Formula, Space group, Case, Theory, Conduction band minimum below the vacuum level [eV]
monoclinic ordered HfSe1.2Te0.8, Cm, "nanosheet, 1 layer", r²SCAN+D3(BJ), 4.83